First-principles data

A neutral Sc vacancy (site 2 of 4) in Sc4Al3N7 (space group Cm) (42-atom cell) was studied in HISS, where its theoretical E_gap (HOMO-LUMO) equals 0.000 eV and its maximum local spin moment equals 0.712 μB. Within r²SCAN, a neutral zinc interstitial (Znᵢ) in ZnNi₂Se₄ (space group I4₁/amd, #141) (28-atom host supercell, chemical potentials taken from the elemental phases) (remark: doubtful: a label or description may not fit the structure that was computed) is found to have a ΔE_f of 0.06 eV. A neutral palladium-on-zirconium antisite (PdZr) in Zr₃Co₂PdAl₃ (space group P31m, #157) (27-atom host supercell, chemical potentials taken from the elemental phases) was studied in r²SCAN, where its ΔE_f equals 1.36 eV. Within HSE06, In₄AsSb₃ (space group C2/m, #12) is found to have a theoretical E_g of 0.00 eV. Within LDA, I substituting for S in RbTlS (space group P3m1) (1 in 9) (remark: doubtful: it includes the strain energy of another functional's geometry) is found to have a substitution energy of 0.36 eV. A neutral magnesium interstitial (Mgᵢ) in Mg₆NiO₈ (space group Fm3̄m, #225) (supercell size: 30 atoms) was studied in optB86b-vdW+U, where its M_tot per cell equals 2 μB and its maximum local spin moment equals 1.149 μB. The (110) surface of MgHfZrPd (space group P4mm) (13.8 Å film) was studied in r²SCAN, where its γ_surf equals 1.66 J/m^2. The (110) surface of MoNiCu2 (space group P4mm) (9.1 Å film) was studied in LDA, where its theoretical E_g equals 0.00 eV. The (100) surface of VNiGe (space group P21/m) (10.9 Å film) was studied in HSE06, where its theoretical E_g equals 0.00 eV. Within r2SCAN+SOC, a (110)-oriented surface of Ba₃Ga₂Si₄ (space group C2/m, #12) (slab thickness = 7.9 Å) is found to have an electronic density of states near the Fermi level (within about 0.2 eV) of 0.400 states/eV per atom. Within r²SCAN, copper on the nickel site (CuNi) (next to 3 Sb) in La₂Ni₂SbP (space group P6̄m2, #187) (1 out of 8) is found to have an electronic density of states near the Fermi level (within about 0.4 eV) of 0.559 states/eV per atom. The (10-10) surface of Sc3ZnAl3Si2 (space group P-62m) (17.4 Å film) was studied in HISS, where its vacuum work function equals 3.27 eV. The (010) surface of GdRu2B2 (space group Fddd) (8.9 Å film) was studied in r²SCAN, where its electronic density of states near the Fermi level (within about 0.2 eV) equals 0.515 states/eV per atom, its spin polarization ratio near the Fermi energy equals 9.45 % and its maximum local spin moment equals 6.826 μB. KZrO₃ (space group C2/m, #12) was studied in PBEsol, where its incompressibility equals 105 GPa. W₆Ag (space group C2/m, #12) was studied in PBEsol, where its Debye temperature Θ_D from the average sound velocity equals 327.6 K. Within r²SCAN, Ti₃SnC (space group C2/m, #12) is found to have an electronic density of states near the Fermi level (within about 0.4 eV) of 0.931 states/eV per atom.